At the r2SCANh level, MgCd11Zn4S16 in #121 shows a net spin moment of 0.00 μB per atom.
At the r²SCAN level, neutral v_Hf in hafnium oxysulfide in #198 shows a vacancy-induced Δμ_tot of 0.00 μB.